Simulation summary

We ran DFT (r2SCAN) on monoclinic CsH2PO4 in P2_1, #4 and found that its Cs-site Vzz is -1.01 ×10²¹ V/m², its EFG asymmetry parameter η at the Cs site is 0.80, its abs(CQ) for Cs is 0.084 MHz, its highest Cs NQR frequency is 0.017 MHz, its P-site Vzz is -3.77 ×10²¹ V/m² and its EFG asymmetry parameter η at the P site is 0.73. We ran DFT (r2SCAN) on tetragonal CaCu9Zn2 in I4_1/amd, #141 and found that its Ca-site Vzz is 0.42 ×10²¹ V/m², its EFG asymmetry parameter η at the Ca site is 0.00, its abs(CQ) for Ca is 0.415 MHz, its highest Ca NQR frequency is 0.089 MHz, its Zn-site Vzz is -2.22 ×10²¹ V/m² and its EFG asymmetry parameter η at the Zn site is 0.85. When KB5O6(OH)4·2H2O in Aea2 is calculated with r²SCAN+rVV10, the K-site Vzz is 1.89 ×10²¹ V/m², the EFG asymmetry parameter η at the K site is 0.73, the abs(CQ) for K is 2.76 MHz and the highest K NQR frequency is 1.50 MHz. We ran r²SCAN+rVV10 on monoclinic C10H10N2S6Zn in C2/c, #15 and found that its N-site Vzz is -6.14 ×10²¹ V/m², its EFG asymmetry parameter η at the N site is 0.13, its abs(CQ) for N is 3.03 MHz, its highest N NQR frequency is 2.37 MHz, its Zn-site Vzz is -2.30 ×10²¹ V/m² and its EFG asymmetry parameter η at the Zn site is 0.05. We ran DFT (r2SCAN) on TaVNi in Imma and found that its Ta-site Vzz is -1.38 ×10²¹ V/m², its EFG asymmetry parameter η at the Ta site is 0.90, its abs(CQ) for Ta is 106 MHz, its highest Ta NQR frequency is 20.7 MHz, its V-site Vzz is 2.33 ×10²¹ V/m² and its EFG asymmetry parameter η at the V site is 0.56. We ran r²SCAN+rVV10 on trigonal CsRb3Au6S5 in P31m, #157 and found that its Cs-site Vzz is -7.65 ×10²¹ V/m², its EFG asymmetry parameter η at the Cs site is 0.00, its abs(CQ) for Cs is 0.634 MHz, its highest Cs NQR frequency is 0.136 MHz, its Rb-site Vzz is 2.21 ×10²¹ V/m² and its EFG asymmetry parameter η at the Rb site is 0.85. We ran r²SCAN+U on trigonal NaCaCeF6 in P3, #143 and found that its Na-site Vzz is 1.34 ×10²¹ V/m², its EFG asymmetry parameter η at the Na site is 0.00, its abs(CQ) for Na is 3.37 MHz, its highest Na NQR frequency is 1.69 MHz, its Ca-site Vzz is -0.33 ×10²¹ V/m² and its EFG asymmetry parameter η at the Ca site is 0.00. When monoclinic Ho4N2S3 in C2/m, #12 is calculated with DFT (r2SCAN), the N-site Vzz is -2.01 ×10²¹ V/m², the EFG asymmetry parameter η at the N site is 0.04, the abs(CQ) for N is 0.996 MHz and the highest N NQR frequency is 0.756 MHz.